We ran DFT-LDA on a Hf-for-Zr substitution (Hf_{Zr}) (11-fold site) in Zr6Bi2As (P31m) (1 out of 18) (remark: doubtful: it includes the strain energy of another functional's geometry) and found that its ΔE_sub is 0.48 eV.

When a Hf-for-Sc substitution (Hf_{Sc}) in Sc3RuAl3Sn2 (P-62m) (1 out of 9) is calculated with HSE06 hybrid DFT, the ΔE_sub is 0.58 eV.

When a vanadium-for-Co substitution in full-Heusler Co2FeAl (1 out of 16) is calculated with MACE-MPA-0 (machine-learned potential), the ΔE_sub is 0.88 eV.

When a Zn-for-Mg substitution (Zn_{Mg}) (site 4 of 4) in Ca3Mg7Ag4 (C2/m) (1 out of 21) is calculated with DFT-LDA (remark: doubtful: it includes the strain energy of another functional's geometry), the ΔE_sub is 0.02 eV.

When Pd substituting for Ir (site 1 of 3) in La2ScIr4Sb3 (C222) (1 in 12) is calculated with r2SCAN+rVV10 (remark: doubtful: it includes the strain energy of another functional's geometry), the ΔE_sub is -0.45 eV.

We ran PET-OMat-S (machine-learned potential) on a Hf-for-Sc substitution (Hf_{Sc}) in BaScAu (P4/nmm) (1 out of 8) and found that its ΔE_sub is 0.61 eV.

We ran HSE06 hybrid DFT on an In-for-Sn substitution (In_{Sn}) (site 1 of 4) in ordered Sn0.4Si0.6 (Cm) (1 out of 12) (remark: doubtful: it includes the strain energy of another functional's geometry) and found that its ΔE_sub is 0.36 eV.

We ran r2SCAN meta-GGA on a S-for-As substitution (S_{As}) in CuAl3As2Se2 (P-4m2) (1 out of 8) and found that its ΔE_sub is 0.63 eV.

We ran DFT (PBEsol) on a Mn-for-Ti substitution (Mn_{Ti}) in TiRu4Ge3 (I4/mmm) (1 out of 4) (remark: doubtful) and found that its ΔE_sub is 1.90 eV.

We ran PET-OMat-S (machine-learned potential) on P substituting for As in RbK2Cu3As2 (R-3m) (1 in 8) and found that its ΔE_sub is -0.12 eV.

We ran MACE-MPA-0 (machine-learned potential) on a Ga-for-Ge substitution (Ga_{Ge}) (site 1 of 3) in ordered Ge0.6Si0.4 (C2/c) (1 out of 18) and found that its ΔE_sub is 0.20 eV.

We ran AM05 on a Zr-for-Ba substitution (Zr_{Ba}) in Ba2CuO3 (Immm) (1 out of 10) (remark: doubtful: it includes the strain energy of another functional's geometry) and found that its ΔE_sub is -1.73 eV.

We ran TM on Au substituting for Cu in CuO (P42/mmc) (1 in 16) (remark: doubtful: it includes the strain energy of another functional's geometry) and found that its ΔE_sub is 1.37 eV.

When a Ga-for-Zn substitution (Ga_{Zn}) (site 3 of 4) in Cd4Zn4S7Se (P3m1) (1 out of 12) is calculated with r2SCAN meta-GGA, the ΔE_sub is 1.57 eV.

When Se substituting for S in AgCu2TiS4 (I-42m) (1 in 16) is calculated with DFT (PBEsol), the ΔE_sub is 0.34 eV.

When an Au-for-Co substitution (Au_{Co}) in FeCoHfSi2 (I-4m2) (1 out of 5) is calculated with PET-OMat-S (machine-learned potential), the ΔE_sub is 1.67 eV.